DFT results

| formula | space group | case | method | remark | result | lab value |
|---|---|---|---|---|---|---|
| hexagonal Pb3BPO3 | No. 194 | - | GGA-PBEsol | - | min. optical phonon freq. at Γ (imag. as negative) 35.56 cm^-1 | - |
| Cd2SbNbAs4 | Pmm2 | - | r2SCAN meta-GGA | - | min. optical phonon freq. at Γ (imag. as negative) 33.72 cm^-1 | - |
| tetragonal Ta2WMo2 | No. 107 | ε_biax = +0.75% in the (001) plane | EAM (force field) | - | strain energy 2.087 meV/atom; average in-plane stress (σ_xx + σ_yy)/2 (tensile > 0) 2.664 GPa | - |
| MgAl2O4 | R3m | - | GGA-PBE | - | min. optical phonon freq. at Γ (imag. as negative) 216.9 cm^-1; average electronic part of the relative permittivity 3.132; direction-averaged n(0) 1.770; birefringence (n_e − n_o) -0.007 | MgAl2O4 (Fd-3m): electronic permittivity = 2.96 (square of refractive index); MgAl2O4 (spinel, Fd-3m): refractive index = 1.719 (at 589 nm, artificial) |
| rhombohedral BiSbTe3 | No. 160 | - | PBE+D3(BJ) | - | elastic tensor component C44 36.89 GPa | - |
| orthorhombic cesium lead chloride | No. 38 | - | GGA-PBE | - | formation energy per atom -1.58 eV/atom | - |
| 2H-silicon carbide | No. 186 | ε_biax = +1% in the (0001) plane | PBE0@PBE | - | calculated band-gap energy 3.98 eV | unstrained SiC (2H, P63mc): band gap = 3.3 eV (298 K, indirect, approximate) |
| Zr6C5N | P-3m1 | - | SevenNet-0 (machine-learned potential) | without LO-TO splitting | top zone-centre optical mode 651 cm^-1 | - |
| tetragonal CaPbF4 | No. 123 | - | GGA-PBE | - | formation energy per atom -3.14 eV/atom | - |
| orthorhombic CdHgZnTe3 | No. 44 | - | r2SCAN meta-GGA | - | volume per atom 33.0 Å³/atom | - |
| monoclinic In4GaAlN6 | No. 8 | - | HSE06@PBE | - | calculated lowest direct bandgap 1.244 eV | - |
| trigonal Ta2WCo9 | No. 164 | - | GGA-PBE | - | volume per atom 11.8 Å³/atom | - |
| trigonal Ga3PAs2 | No. 156 | ordering with P3m1 symmetry, 17% of pairs unlike | HSE06@PBE | - | calculated band-gap energy 1.35 eV | - |
| tetragonal GaBAs2 | No. 115 | with the lattice vectors of GaBP2 | r2SCAN+D4 | - | calculated band-gap energy 0.39 eV | - |
| half-Heusler TiNiSi | - | with the lattice vectors of VNiSi | GGA-PBE | - | largest atomic spin magnetic moment 0.000 μ_B | - |
| trigonal InGaAlSb3 | No. 156 | - | revTPSS | - | volume per atom 31.1 Å³/atom | - |